DFT results

orthorhombic ordered PbSe0.75Te0.25 (Imm2), (100) slab, 12.4 Å thick layer by DFT-PBEsol => E_vac − E_CBM 3.8 eV
hexagonal InTi5 (P-62m), neutral indium vacancy (VIn), 36-atom supercell, In-rich conditions by PET-OMAD-S (machine-learned potential) => defect formation enthalpy ΔHf 2.9 eV